First-principles data

Crystal	Symmetry	Case	Theory	DOS near EF (about ±0.4 eV) [states/eV per atom]
Ti4O5	I4/m	-	SG4	0.490
YSi2	P6/mmm	Zn substituting for Si, 1 in 16	DFT (PBEsol)	0.483
Nb15Rh	Pm-3m	Sc substituting for Nb (site 4 of 4), 1 in 30	r2SCAN+SOC	1.128
Ga₈PtY₂	P4/mmm	-	HISS	0.271